Simulation summary

CCSD(T) embedded in RPA+ gives a neutral O vacancy (on the site with bonds of Al 1.75, Al 1.75, Al 1.87 Å) in θ-Al₂O₃ (net charge 0) (remark: this method missed its lab check) a formation energy with respect to 1/2 O₂ in the gas phase of 7.01 eV.

CCSD(T) embedded in RPA+ gives a neutral O vacancy in HfSiO4 (zircon-type, charge 0) (remark: this method missed its lab check) a formation energy with respect to 1/2 O₂ in the gas phase of 6.48 eV.

RPA+ on r²SCAN's orbitals predicts that a Schottky-type pair of vacancies in rock salt LiH has a formation energy at infinite separation (fully ionized defects) of 1.89 eV.

r2SCAN gives a neutral O vacancy (on the site with bonds of Ga 1.87, Zn 1.98, Zn 1.98, Ga 2.15 Å) in InGaZnO4 (ordered crystalline, charge 0) (remark: this method missed its lab check) a formation energy with respect to 1/2 O₂ in the gas phase of 4.24 eV.

HSE06 predicts that a neutral O vacancy in α-quartz GeO₂ (net charge 0) (remark: this method missed its lab check) has a formation energy with respect to 1/2 O₂ in the gas phase of 3.20 eV.

r2SCAN predicts that a Schottky pair in NaH (rock-salt) has a formation energy at infinite separation (fully ionized defects) of 1.97 eV.

RPA+ on r²SCAN's orbitals predicts that a neutral O vacancy (on the site with bonds of Hf 2.04, Hf 2.14, Zr 2.17 Å) in ordered ferroelectric ZrHfO₄ (net charge 0) (remark: this method missed its lab check) has a formation energy with respect to 1/2 O₂ in the gas phase of 6.75 eV.

RPA+ on HSE06's orbitals predicts that a neutral F vacancy in rock salt KF (net charge 0, unpaired electrons: 1) (remark: not checked against measurements) has a formation energy with respect to 1/2 F₂ in the gas phase of 6.70 eV.

RPA+ on r²SCAN's orbitals predicts that a neutral Cl vacancy in CsCl (CsCl-type, charge 0, unpaired electrons: 1) (remark: this method missed its lab check) has a formation energy with respect to 1/2 Cl₂ in the gas phase of 4.99 eV.

RPA+ on HSE06's orbitals predicts that a neutral O vacancy in CaO (net charge 0) (remark: this method missed its lab check) has a formation energy with respect to 1/2 O₂ in the gas phase of 7.29 eV.

RPA+ on HSE06's orbitals gives a Schottky-type pair of vacancies in rock salt BaO (remark: not checked against measurements) a formation energy at infinite separation (fully ionized defects) of 3.44 eV.

CCSD(T) embedded in RPA+ gives a neutral I vacancy in CsCl-type CsI (net charge 0, unpaired electrons: 1) (remark: this method missed its lab check) a formation energy with respect to 1/2 I2 in the gas phase of 4.34 eV.